NbVPd4 [C2/m] | r2SCAN | average net Bader charge per Nb atom 1.36 e | average net Bader charge per V atom 1.13 e | average net Bader charge per Pd atom -0.62 e
ZrPdCu4 [F-43m] | r2SCAN | principal EFG component Vzz at the Zr site 0.00 ×10²¹ V/m² | principal EFG component Vzz at the Pd site 0.00 ×10²¹ V/m² | principal EFG component Vzz at the Cu site -2.75 ×10²¹ V/m² | EFG asymmetry parameter η at the Cu site 0.00 | abs(CQ) for Cu 14.6 MHz | highest-frequency Cu NQR line 7.32 MHz
YMgZn [Pnma] | r2SCAN | bulk elastic modulus 58 GPa
BiCdS2Cl [Pnma] | r2SCAN | formation energy -0.81 eV atom⁻¹